DFT results

Task: estimate the r2SCAN result for 2H-gallium antimonide.
Answer: lattice constant a 4.321 Å, c-axis length 7.129 Å, mass density 5.515 g/cm³, ⟨dNN⟩ 2.652 Å and minimum nearest-neighbour distance 2.652 Å
When GaSb (F-43m) is measured, the density is 5.6137 g/cm³ (single crystal, 298 K).

Q: What does PBE+SOC give for a thin (001)-oriented layer of hafnium disilicide (about 9 Å thick)?
A: The DOS near EF (about ±0.2 eV) is 0.344 states/eV per atom.